DFT results

Experiment gives AlP (phase not stated) a band gap of 2.5 eV (rounded value). At the DFT-PBEsol level, wurtzite AlP shows a calculated width of the largest electronic gap close to EF of 1.840 eV and a calculated gap between the highest occupied and lowest unoccupied levels of 1.840 eV.
At the DFT-PBEsol level, Fe3Ag (Pm-3m, No. 221) shows a formation energy of 0.35 eV/atom.
At the rVV10 level, an ultrathin sheet of C (R-3m, No. 166) (2 layers) shows a cleavage energy of 0.45 J m⁻².
At the DFT-PBE level, the (11-20) InGa2AlAs4 surface (R3m, No. 160) (4.1 Å film) shows an average nearest-neighbor distance of 2.455 Å, a separation of the film's two opposite outermost atomic planes of 2.913 Å and a minimum interatomic distance of 2.418 Å.